optB88-vdW predicts that intermetallic CuNiAl₄Ru₄ (space group No. 83) (remark: doubtful: it includes the strain energy of another functional's geometry) has an E_form of -0.43 eV/atom.

vdW-DF3-opt1 gives strontium pyrotantalate(110) surface (space group No. 12) (11.2 Å thick film) a conduction band minimum below the vacuum level of 2.26 eV.

PBEsol predicts that the (010) face of yttrium scandium aluminum oxide (Y₂ScAlO₆) (space group No. 14) (8.3 Å thick film) has an ionization potential (IP) of 6.08 eV.

BEEF-vdW predicts that neodymium nickel phosphide (NdNi₂P₂) (space group No. 139) has a density of states N(E) averaged over approximately EF ± 0.4 eV of 1.277 states/eV per atom, a spin polarization near EF of 63.30 % and a largest local spin magnetic moment μ_spin of 3.075 Bohr magnetons.